Computed values

Formula & Space group & Case & Theory & Surface energy per unit area [J m-2] \\
\hline
(001) NiSc$_{3}$Si$_{3}$ surface & C2/m, monoclinic & treated as non-magnetic & DFT (r2SCAN) & 1.52 \\